Simulation summary

r²SCAN+D4 gives Br3 Cl4 Ga1 Te1 in P213 a density of 3.12 g/cm³ and an energy above competing phases of 2 meV/atom.
linear response in PBEsol gives KIrAs in P4/nmm an electron-phonon coupling λ of 0.44.
HSE06 hybrid DFT predicts that B2 Cs3 O12 Ta3 in P31m has a calculated band gap of 4.41 eV.
r2SCAN meta-GGA gives Ir2 Li1 W1 in R3m a net magnetic moment of 0.00 μB per atom.
r2SCAN meta-GGA predicts that Ge2 Pt2 Sr1 in I4/mmm has a share of sunlight that a flat surface absorbs of 40 %, a plasmonic quality −ε1/ε2 at 633 nm of 0.19, a reflectance at 633 nm of 46 % and a transmittance of daylight through a film 10 nm thick of 45 %.
r2SCAN meta-GGA predicts that Pa1 Tc2 Zr1 in Fm-3m has a bulk modulus of 170 GPa, a shear modulus of 40 GPa and a Young's modulus of 111 GPa.
r²SCAN+rVV10 predicts that ordered In0.5Ga0.5S in C2/c has a net magnetic moment of 0.00 μB per atom.
r²SCAN+rVV10 gives Ba1 O3 Sb1 in R-3 (gap: HSE06, wavelength: 589, thickness: 500) a calculated Kane energy of the transition across the least direct gap of 3.37 eV.
r2SCAN meta-GGA predicts that thortveitite-type cadmium diarsenate has a net magnetic moment of 0.00 μB per atom.
r2SCAN meta-GGA gives Mo1 Sc2 Tc7 Zr2 in P3m1 a net magnetic moment of 0.00 μB per atom.
r2SCAN meta-GGA predicts that As1 In3 Se3 in R3m has a net magnetic moment of 0.00 μB per atom.
r2SCAN meta-GGA gives Rb2KLuF6 in P21/c a static dielectric constant of 7.4.
r2SCAN meta-GGA gives Mg6HgCd2 in P-62m a net magnetic moment of 0.00 μB per atom.
DFT-LDA predicts that CuF3 in R-3c has a density of 4.64 g/cm³.
r²SCAN+rVV10 predicts that Lu1 Tc1 Zn1 Zr1 in P4mm has a volume of 18.8 Å³ per atom.
r²SCAN+rVV10 predicts that emplectite BiCuS2 has a density-of-states mass of the electrons of 1.93 mₑ, an electron mass in the lightest direction of 0.33 mₑ, an electron mass in the heaviest direction of 0.95 mₑ, an electrons' distance to the next band at their edge of 0.00 eV, a density-of-states mass of the holes of 3.38 mₑ and a hole mass in the lightest direction of 1.75 mₑ.
r2SCAN meta-GGA predicts that Ba1 Cs1 H6 Ir1 in P63mc has a volume of 15.3 Å³ per atom.
r2SCAN meta-GGA predicts that Al1 Cl6 Cs2 Rb1 in Fm-3m has a volume of 31.9 Å³ per atom.
an independent-particle absorption spectrum (r²SCAN, shifted to HSE06's gap) predicts that Ag1 As1 Na2 in Cmcm has an electronic permittivity by independent particles of 9.65, a long-wave birefringence by independent particles of 0.772, a long-wave refractive index by independent particles of 3.11, a spread of the onset of absorption between polarisations of 0.64 eV and a calculated height of the onset of absorption above the band gap of 0.30 eV.
r²SCAN+rVV10 gives Br2 C1 Zr2 in P-3m1 a volume of 20.0 Å³ per atom.
r2SCAN meta-GGA predicts that Tc3 Ti1 in P4/mmm has a formation energy of -0.27 eV per atom.
When InTe (tetragonal, I4/mcm) is measured, the hole mass is 0.26 m_e. r²SCAN, averaged at 300 K gives InTe (indium(II) telluride) in R3m a mean hole mass of 0.306 mₑ.
a calculation of effective masses (r²SCAN on HSE06's structure, without spin-orbit coupling) gives CrVO4-type gallium(III) phosphate in Cmcm a hole mass in the lightest direction of 0.99 mₑ, a hole mass in the heaviest direction of 2.79 mₑ, a holes' distance to the next band at their edge of 0.58 eV, an electrons' least distance to the next band, among the states near their edge of 3.70 eV and a holes' least distance to the next band, among the states near their edge of 0.49 eV.
r2SCAN meta-GGA gives ZrI2 (zirconium(II) iodide) in Pmn21 a mean electron effective mass of 1.00 electron masses.